Compound & Space group & Case & expt. & Functional & Result \\
\hline
Tl$_2$BaCd$_2$Se$_4$ & No. 12 & - & - & PBEsol & mean distance from the Tl site to its 14 nearest neighbours 3.771 Å \\
ecandrewsite (ZnTiO$_3$) & - & +1% uniaxial strain along [0001] & unstrained ZnTiO3 (R-3): band gap 3.1 eV & HSE06 & calculated smallest direct gap 4.853 eV; hole mass (harmonic mean over directions) 1.346 m_e; energy relative to the unstrained cell 0.577 meV/atom; uniaxial stress, positive in tension 2.234 GPa \\
UCoP$_2$ & No. 139 & - & - & HSE06 & net magnetic moment 0.65 μB per atom \\
C$_6$H$_{28}$N$_6$S$_6$Si$_2$ & No. 2 & - & - & r2SCAN & bulk modulus 17 GPa \\